{"compound": "Zn2SiSe4", "space_group": "No. 121", "method": "DFT (r2SCAN)", "C11 [GPa]": 66.4, "C12 [GPa]": 22.2, "C13 [GPa]": 37.3, "C33 [GPa]": 63.9, "C44 [GPa]": 38.3, "C66 [GPa]": 27.1}
{"compound": "PtCo2S4", "space_group": "No. 227", "method": "DFT (r2SCAN)", "vibrational free energy at 50 K [meV per atom]": 47, "vibrational free energy at 100 K [meV per atom]": 45, "vibrational free energy at 200 K [meV per atom]": 33, "vibrational free energy at 298 K [meV per atom]": 12, "vibrational free energy at 600 K [meV per atom]": -93, "vibrational free energy at 1000 K [meV per atom]": -291}
{"compound": "FeSi64", "space_group": "P-43m", "method": "DFT (r2SCAN)", "⟨ωph⟩ [cm^-1]": 331, "Debye temperature ΘD based on the mean phonon frequency ⟨ω⟩ [K]": 636, "width of the widest forbidden frequency range between phonon bands [cm^-1]": 0, "phonon zero-point energy EZP [meV per atom]": 61.6, "cv at 298 K [J/g·K]": 0.695}
{"compound": "HgZnTe2", "space_group": "P-4m2", "method": "r²SCAN+rVV10 and r²SCAN", "energy harvesting figure of merit in the optimum orientation [GPa]": 0.2}